## monoclinic Sb4SSe2Te3 (Cm), two-dimensional crystal, 1 layer
r²SCAN+rVV10 results
remark: doubtful: it includes the strain energy of another functional's geometry
formation energy: -0.1 eV per atom

## SnGeSSe (Pmc21), sheet, 1 layer
rev-vdW-DF2 results
formation energy: -0.3 eV per atom

## orthorhombic Cd3SSeTe (Imm2)
MACE-MPA-0 (machine-learned potential) results
formation energy: -0.6 eV per atom

## VHf2Se6, two-dimensional crystal
MACE-MPA-0 (machine-learned potential) results
formation energy: -1.1 eV per atom

## orthorhombic GaNi2As (Pmn21)
DFT-PBEsol results
remark: doubtful: it includes the strain energy of another functional's geometry
formation energy: -0.4 eV per atom

## rhombohedral Ru2Sc2Ca3SrO12 (R3)
SevenNet-l3i5 (machine-learned potential) results
formation energy: -2.5 eV per atom

## monoclinic LiAsSe2 (Cc)
PW91 results
formation energy: -0.6 eV per atom

## orthorhombic InCuSTe (I212121)
PBE+D3 results
remark: doubtful: it includes the strain energy of another functional's geometry
formation energy: -0.4 eV per atom

## V2FeCoPd6Ni6 (I-42m)
vdW-DF-cx results
remark: doubtful: it includes the strain energy of another functional's geometry
formation energy: -0.1 eV per atom

## orthorhombic WNb2TaO8 (Cmm2)
DFT-PBEsol results
formation energy: -2.4 eV per atom

## monoclinic Mo2TaS5Se (Cm), two-dimensional crystal, 1 layer
PET-MAD-S 1.6 (machine-learned potential) results
remark: doubtful: it includes the strain energy of another functional's geometry
formation energy: -1.0 eV per atom

## monoclinic In3Al5P4As2Sb2 (Cm)
DFT-PBEsol results
formation energy: -0.3 eV per atom

## rhombohedral Ga2AlInO6 (R3)
PBEsol+D3(BJ) results
remark: doubtful: it includes the strain energy of another functional's geometry
formation energy: -2.2 eV per atom

## orthorhombic Mo7WN8 (Pmm2)
DFT-PBEsol results
formation energy: -0.6 eV per atom

## Nb2N3 (P-3m1)
DFT-PBEsol results
formation energy: -1.0 eV per atom

## monoclinic MoAl (P2/m)
SevenNet-0 (machine-learned potential) results
formation energy: -0.2 eV per atom

## monoclinic CuLiAg2Lu4S8 (Cm)
PET-OMAD-S (machine-learned potential) results
formation energy: -1.4 eV per atom

## monoclinic InPd2Sr2 (C2/c)
DFT (LDA) results
formation energy: -0.7 eV per atom

## hexagonal dihafnium sulfide (Hf2S) (P63/mmc)
DFT-PBE results
formation energy: -1.0 eV per atom

## monoclinic In2Al3P3Sb2 (Cm)
DFT-PBEsol results
formation energy: -0.2 eV per atom

## rhombohedral AlGaP2 (R3m)
DFT-PBE results
formation energy: -0.5 eV per atom

## cubic Sn4TeSe3 (Pm-3m)
DFT-PBE results
formation energy: -0.4 eV per atom

## cubic PdAg3 (Pm-3m)
AM05 results
remark: doubtful: it includes the strain energy of another functional's geometry
formation energy: 0.0 eV per atom

## monoclinic Ni2GeSi (P21)
DFT (r2SCAN) results
formation energy: -0.2 eV per atom